First-principles data

Calculations on the reaction Hf(NMe2)4 → C8H23HfN4* + H* (by C-H scission; Hf(NMe2)4 = tetrakis(dimethylamido)hafnium) at a full inhibitor layer of butyltrihydroxysilane (bound by Si(nBu)(OH)3 → SiC4H11O3* + ½ H2; 5.4 per nm²), less one molecule per cell, on pristine W(110) (1.48 nm² cell) with r2SCAN+rVV10 (remark: not checked against measurements; from a constrained structure, not a true saddle; the reference layer relaxed to a lower form) yield a saddle-point energy relative to the isolated reactants of 4.25 eV, a surface reaction barrier starting from the adsorbed state of 4.87 eV and a ΔE_TS = E_TS(with inhibitor) − E_TS(without inhibitor), best site on each surface of 7.87 eV.